Computed values

[HSE12] Ta4Cr3C7 (R3, no. 146): DOS within ~0.4 eV of EF = 0.090 states/eV per atom, spin polarization around the Fermi energy = -73.75 %, maximum local spin moment = 2.608 μ_B
[DFT (r2SCAN)] PdAu2In (P4/mmm, no. 123), neutral indium vacancy defect (Vac_In), 32-site supercell: DOS within ~0.4 eV of EF = 0.347 states/eV per atom
[DFT (PBEsol)] Hf3Ta2NbC6 (P3m1), Sc substituting for Hf (site 2 of 3), 1 in 9: DOS within ~0.4 eV of EF = 0.256 states/eV per atom
[BEEF-vdW] cubic Laves phase ScCo2, neutral cobalt vacancy defect (Vac_Co), 24-site supercell: DOS within ~0.4 eV of EF = 1.103 states/eV per atom, spin polarization around the Fermi energy = -46.67 %, net spin magnetization integrated over the cell = 13.34 μ_B, maximum local spin moment = 1.204 μ_B
[DFT (r2SCAN)] Nb2Mn3Pt (R-3m), neutral Mn-on-Pt antisite, 24-atom cell: DOS within ~0.4 eV of EF = 1.023 states/eV per atom, spin polarization around the Fermi energy = 4.65 %, maximum local spin moment = 2.470 μ_B
[r²SCAN+rVV10+SOC] TiMo5IrAg (Pmm2, no. 25), gold replacing silver (Au_Ag), sublattice concentration 1/4: DOS within ~0.4 eV of EF = 0.924 states/eV per atom
[DFT (r2SCAN)] ordered Ba0.5Sr0.25Ca0.25 (F-43m, no. 216), cadmium replacing calcium (Cd_Ca), sublattice concentration 1/8: DOS within ~0.4 eV of EF = 1.374 states/eV per atom
[r²SCAN+rVV10] TaW3S2Se6 (Pmm2, no. 25), neutral tungsten on the sulfur site (W_S), 24-site supercell: DOS within ~0.4 eV of EF = 0.093 states/eV per atom
[WC] BaCu2GaSe4 (I-42m, no. 121), neutral gallium on the copper site (Ga_Cu), 32-site supercell: DOS within ~0.4 eV of EF = 0.261 states/eV per atom
[r²SCAN+D3(BJ)-ATM] Hf6NbC4N3 (Cm, no. 8), neutral hafnium vacancy defect (Vac_Hf) (site 5 of 6), 42-site supercell (remark: doubtful: the cells may differ in a second way, such as a distortion that only some of them made, so their differences needn't come from the stated change): DOS within ~0.4 eV of EF = 0.190 states/eV per atom
[DFT (r2SCAN)] Sc3ZrO (Pm-3m, no. 221), neutral zirconium vacancy defect (Vac_Zr), 40-site supercell: DOS within ~0.4 eV of EF = 1.175 states/eV per atom
[TM] MoP2 (molybdenum diphosphide) (Cmc21, no. 36), zirconium replacing molybdenum (Zr_Mo), sublattice concentration 1/12: DOS within ~0.4 eV of EF = 0.223 states/eV per atom
[DFT-LDA] Ca2CuO3 (dicalcium cuprate) (Immm, no. 71), bismuth replacing copper (Bi_Cu), x_Bi = 20%: DOS within ~0.4 eV of EF = 0.161 states/eV per atom
[HISS] CaTiSb2 (R-3m, no. 166), niobium replacing titanium (Nb_Ti), sublattice concentration 1/7: DOS within ~0.4 eV of EF = 0.268 states/eV per atom
[vdW-DF3-opt2] ordered Hf0.5Zr0.5V2 (F-43m, no. 216), titanium replacing hafnium (Ti_Hf), sublattice concentration 1/4: DOS within ~0.4 eV of EF = 1.815 states/eV per atom
[r²SCAN+SOC] Ti2SbS (R3m, no. 160): DOS within ~0.4 eV of EF = 0.676 states/eV per atom
[DFT (PBEsol)] Hf3Co2Au3 (P-62m, no. 189): DOS within ~0.4 eV of EF = 0.650 states/eV per atom
[DFT (r2SCAN)] La2PdSi3 (Fmmm, no. 69), neutral lanthanum vacancy defect (Vac_La) (next to 4 Pd and 8 Si), 24-site supercell: DOS within ~0.4 eV of EF = 0.357 states/eV per atom
[DFT (r2SCAN)] Fe4CoPdNi2 (Pm, no. 6), neutral palladium vacancy defect (Vac_Pd) (next to 2 Co, 8 Fe and 3 Pd), 48-site supercell: DOS within ~0.4 eV of EF = 0.619 states/eV per atom, spin polarization around the Fermi energy = -56.57 %, net spin magnetization integrated over the cell = 93.17 μ_B, maximum local spin moment = 3.230 μ_B
[BEEF-vdW] L12 PtCu3, rhenium replacing copper (Re_Cu), sublattice concentration 1/24: DOS within ~0.4 eV of EF = 0.414 states/eV per atom
[DFT (r2SCAN)] Nb9Pd25Ge2 (C2, no. 5), pair in the far arrangement: DOS within ~0.4 eV of EF = 0.572 states/eV per atom, energy of the pair relative to the two isolated defects = 0.921 eV
[OFR2] TiTaNb3C4 (Cm, no. 8): DOS within ~0.4 eV of EF = 0.419 states/eV per atom
[DFT (r2SCAN)] Mo7Ni (Im-3m), neutral Mo vacancy (next to 8 Mo), 32-atom cell (remark: doubtful: the average over energy may be far from the value at the Fermi level itself, and can even change the other way): DOS within ~0.4 eV of EF = 0.910 states/eV per atom
[r²SCAN+SOC] ScAgGa (P-6m2, no. 187), neutral scandium vacancy defect (Vac_Sc), 36-site supercell: DOS within ~0.4 eV of EF = 0.527 states/eV per atom